{"formula": "Cu6Ag4ZnCd", "sg": "Amm2", "xc": "MACE-MPA-0 (machine-learned potential)", "remark": "doubtful: the cell and its end members may not have kept one structure", "E_mix (ref. Cu₃Ag₂Zn and Cu₃Ag₂Cd, both Cmmm) [meV atom⁻¹]": 6.400}